{"formula": "reaction Ru(EtCp)(dmpd)* → Ru(EtCp)* + dmpd* on Ru(0001) precovered with 1.3 (EtCp) per nm²", "case": "1.59 nm² cell, dmpd: 2,4-dimethylpentadienyl", "xc": "RPBE//rev-vdW-DF2", "remark": "only an estimate, as no saddle converged; the reactant is unbound in this method, so this means little", "activation energy (Ea) relative to the adsorbed reactant state [eV]": 2.51}